First-principles data

Fe2 Ga1 V1 (Fm-3m, #225), -0.75% biaxial strain in the (001) plane by WC -> density of states within about 0.2 eV of the Fermi level 0.145 states/eV per atom